Calculated properties

- Zr₂Sn in P6₃/mmc, (112̄0) surface, 10.0 Å film: MS-B86bl (remark: doubtful) density of states within about 0.2 eV of the Fermi energy 0.725 states/eV per atom
- Zr₈Cu in I4/mmm, (100) surface, 18.9 Å film: DFT (PBEsol) density of states within about 0.2 eV of the Fermi energy 1.290 states/eV per atom
- Zr₂TaC₂N in P3m1, (112̄0) surface, 6.5 Å film: MS-PBEl density of states within about 0.2 eV of the Fermi energy 0.407 states/eV per atom
- Ta5Ru in C2/m, (100) surface, 4.8 Å film: DFT (PBEsol) density of states within about 0.2 eV of the Fermi energy 1.098 states/eV per atom
- CaZn2GaAl, (100) film, about 10 Å thick ({100} on the underlying tetragonal axes): DFT (PBEsol) density of states within about 0.2 eV of the Fermi energy 0.407 states/eV per atom
- TaRuCoGa in F4̄3m, (110) surface, 8.5 Å film: DFT (PBEsol) density of states within about 0.2 eV of the Fermi energy 0.556 states/eV per atom, maximum spin magnetic moment on a single atom 0.000 Bohr magnetons
- SrRu₂GeAs in I4mm: HSE06 hybrid DFT density of states within about 0.2 eV of the Fermi energy 0.392 states/eV per atom
- Ti₂Ru₃Ni₂Al₃ in C2/m: DFT (PBEsol) density of states within about 0.2 eV of the Fermi energy 0.555 states/eV per atom, isotropic shear modulus μ (Hill approximation) 79.13 GPa, E_VRH 210.4 GPa, ν_H 0.329, isotropic aggregate V_P 6.399 km s⁻¹, speed of sound (shear waves, polycrystal) 3.229 km s⁻¹
- TaNbCo in Fmmm, (110) surface, 4.3 Å film: HSE12 density of states within about 0.2 eV of the Fermi energy 0.650 states/eV per atom
- Zr₂B in R3m, (112̄0) surface, 9.5 Å film: r2SCAN meta-GGA (remark: doubtful: the cells may differ in a second way, such as a distortion that only some of them made, so their differences needn't come from the stated change) density of states within about 0.2 eV of the Fermi energy 0.876 states/eV per atom
- Mg₂Rh₂Al in P4/mbm, (100) surface, 12.6 Å film: rMS-RPBEl density of states within about 0.2 eV of the Fermi energy 0.406 states/eV per atom
- TiRu₂Si, slab cut parallel to the (110) plane, about 15 Å thick: WC density of states within about 0.2 eV of the Fermi energy 0.305 states/eV per atom
- MgY₂Sc in P4/mmm, (110) surface, 5.0 Å film: DFT (PBEsol) density of states within about 0.2 eV of the Fermi energy 2.161 states/eV per atom
- LaPdGe₂Si in I4mm: HLE17 density of states within about 0.2 eV of the Fermi energy 0.360 states/eV per atom
- Ir₂Co₃ in I4/mmm, (110) surface, 3.7 Å film: DFT (PBEsol) density of states within about 0.2 eV of the Fermi energy 1.721 states/eV per atom, spin polarisation in the vicinity of the Fermi level -26.88 %, maximum spin magnetic moment on a single atom 1.815 Bohr magnetons
- LaIr₂PdAl₄ in R3̄m, (101̄0) surface, 3.7 Å film: BLYP (remark: doubtful) density of states within about 0.2 eV of the Fermi energy 0.567 states/eV per atom